Compound  System  Method  Remark  Result
cluster of 3 Sb atoms on bare CoSi2(111) ending in Si-Co-Si  no reaction with the surface  r2SCAN+rVV10  this method missed its lab check  energy of the heaped or upright form less the flat-lying form 2.28 eV
one S atom on free-standing graphene with a divacancy whose 4 rim atoms are replaced by N  in the landing configuration  r2SCAN+rVV10  -  distance from the sheet's mid-plane 0.00 Å; Bader charge of S 0.77 e; magnetic moment in the PAW sphere of S 0.04 μB; shortest distance from the guest S to the sheet's N 1.96 Å; largest displacement of an atom of the sheet 0.16 Å
initially unpassivated rhodium (100) surface with nitrogen adsorbed to an areal density of 7.0 atoms/nm²  periodic surface cell, 1.15 nm² in area  r2SCAN+rVV10  its electronic state is in doubt; r2SCAN+rVV10's magnetism here may be an artefact  number of broken back bonds in the cell 0
outward H diffusion at the (100) surface of ferromagnetic Ni  1.8 × 10¹⁴ H atoms/cm², from the preferred site 2.15–4.3 Å deep to the preferred subsurface site in the top 2.15 Å, tunneling not included  RPBE + harmonic transition-state theory on rescaled rev-vdW-DF2 geometries and vibrations  the same calculation in rev-vdW-DF2 missed its lab check  log10 of the rate constant in s⁻¹ (200 °C) 7.8; log10 of the rate constant in s⁻¹ (300 °C) 8.7; log10 of the rate constant in s⁻¹ (400 °C) 9.3
α-aluminium oxide  Ga-for-Al substitution adjacent to the O self-interstitial (Ga_Al–O_i), defect charge +1, C1 point symmetry  RPBE at r2SCAN's lattice  -  bond length O-O (at the defect) 1.369 Å
the reaction CH3CH2OH* → CH3CHOH* + H* on Ru(0001) precovered with 2.5 acac per nm²  1.59 nm² cell, acac: acetylacetonate  rev-vdW-DF2  -  C-H distance in the transition state (breaking bond) 1.62 Å; magnitude of the transition state's imaginary frequency (rigid slab) 844 cm-1; net Bader charge on the adsorbate in the transition state -0.02 e; zero-point correction to the forward barrier -0.14 eV
Mn_n cluster (n = 3) on a clean wurtzite ZnO(10-10) slab  lowest-energy isomer identified, without surface reaction  rev-vdW-DF2  the same calculation in r2SCAN+rVV10 missed its lab check; rests on an intact structure that is metastable against reacting with the surface  binding energy per atom against free atoms (positive if bound) 2.40 eV
diffusion of the pair of substitutional Mg and a vacancy on Ru sites along the Σ3 (112)[1-10] symmetric tilt grain boundary in CsCl-type RuAl  -  r2SCAN  not checked against measurements  segregation energy from the same defect in bulk RuAl (negative if bound) -0.95 eV